Within transition-state theory on rev-vdW-DF2//r2SCAN+rVV10, the reaction [C4H4N]* + HfCp(NMe2)3 → NMe2* + [C4H4N]Hf(C5H5)(NMe2)2 (HfCp(NMe2)3 = (cyclopentadienyl)tris(dimethylamido)hafnium) at a full inhibitor layer of pyrrole (bound by pyrrole + OH* → C4H4N* + H2O; 3.3 per nm²) on amorphous HfO2 with 6.7 OH per nm² (1.19 nm² cell, gas at 10 Pa) (remark: not checked against measurements; an unconfirmed saddle; one patch of a glass that a learned potential made; with estimated vibrations) is found to have a log10 of the net rate per site in s⁻¹, ignoring competing reactions (150 °C) of -13.6, a log10 of the net rate per site in s⁻¹, ignoring competing reactions (250 °C) of -12.1 and a log10 of the net rate per site in s⁻¹, ignoring competing reactions (350 °C) of -11.1. Sn-substituted Pca2₁ Hf0.5Zr0.5O2, 12.5% of cation sites (zero stress, single Hf14Zr14Sn4O64 SQS, lowest-energy unconstrained switching path found, 32 f.u. reversed) was studied in LDA (remark: not checked against measurements; the saddle is unconfirmed), where its switching barrier equals 42.8 meV per formula unit.